DFT results

crystal & space group & case & method & theoretical band gap E$_{g}$ [eV] \\
\hline
Br$_{6}$OsTl & R$\bar{3}$m, no. 166 & +0.75% [11$\bar{2}$0] uniaxial strain & HSE & 1.43 \\